formula  symmetry  system  functional  formation energy E_f [eV]
ZnO  Pbca  neutral Zn interstitial, 32-atom simulation cell, Zn-rich chemical potentials  PBEsol  2.69